First-principles data

| crystal | space group | theory | mean atomic volume [Å3/atom] |
|---|---|---|---|
| ZnSnP2 | R3m | r2SCAN | 22.6 |
| SrMgAg2In2 | P-3m1 | LDA | 23.1 |
| InAlPSb | P222_1 | PET-MAD-S 1.6 (machine-learned potential) | 27.2 |
| CsRbLiRhBr6 | P3m1 | r2SCAN | 31.2 |